Calculated properties

hybrid DFT (HSE06) predicts that orthorhombic thallium aluminum oxide TlAlO2 (space group Ima2) has a formation energy of -2.2 eV/atom. DFT (r2SCAN) gives delafossite YCuO2 (space group R-3m) a formation energy of -2.6 eV/atom. DFT (PBE) predicts that rhombohedral HgIn intermetallic (space group R-3m) has a formation energy of 0.0 eV/atom. r2SCAN+rVV10 predicts that orthorhombic potassium scandium fluoride KSc2F7 (space group Cmmm) has a formation energy of -4.1 eV/atom. r2SCAN+rVV10 gives TlAg2AuTe2 (space group C2/m) a formation energy of -0.1 eV/atom. DFT (r2SCAN) predicts that rhombohedral YCuOS (space group R-3m) has a formation energy of -2.3 eV/atom. DFT (r2SCAN) gives cubic LiPaRh2 intermetallic (space group Fm-3m) a formation energy of -0.6 eV/atom. r2SCAN+rVV10 gives rhombohedral Sr2NI (space group R-3m) a formation energy of -1.4 eV/atom. DFT (r2SCAN) predicts that Pd4Bi (space group I4/m) has a formation energy of -0.2 eV/atom. r2SCAN+rVV10 gives monoclinic Mg(IO3)2 (space group P21) a formation energy of -1.0 eV/atom. DFT (r2SCAN) gives spinel CuRh2S4 (space group Fd-3m) a formation energy of -0.6 eV/atom. r2SCAN+rVV10 gives triclinic beryllium nickel fluoride BeNiF6 (space group P-1) a formation energy of -2.3 eV/atom. Measurements on LaAsO4 (P21/c) find a formation enthalpy of -2.6894 eV/atom (298 K). r2SCAN+rVV10 gives gasparite-(La) (LaAsO4) a formation energy of -2.7 eV/atom. When NiAs (P63/mmc) is measured, the formation enthalpy is -72 kJ/mol, or -0.373 eV/atom (hexagonal, 298 K). DFT (r2SCAN) predicts that nickeline (NiAs) (space group P63/mmc) has a formation energy of -0.3 eV/atom. rev-vdW-DF2 gives HfNCl (space group R-3m) a formation energy of -2.0 eV/atom. DFT (r2SCAN) predicts that Ca2Sc3CO4 (space group I4/mmm) (no spin) has a formation energy of -2.8 eV/atom.